Simulation summary

compound, system, functional, Zr–O_LG distance (LG: leaving group) [angstrom], Zr–F distance to the incoming group [angstrom], angle subtended at the central atom by the added group and the leaving group [deg]
ZrO2 cluster model Zr(OH)3-OZr(OH)3 in the intermediate state of its Zr–O bond-breaking reaction with F⁻ in water, "6 further explicit waters, etchant at 1 mol/L, a path on which the metal first binds the new group; at this point: with the bond whole and a new group other than water on the metal", B3LYP-D4/C-PCM, 2.153, 2.022, 169